{"compound": "TaVIr10", "space_group": "C2/m", "method": "LAK", "remark": "doubtful: it includes the strain energy of another functional's geometry", "energy relative to the composition-weighted average of VIr5 and TaIr5 in their Cmmm forms [meV/atom]": 7.481}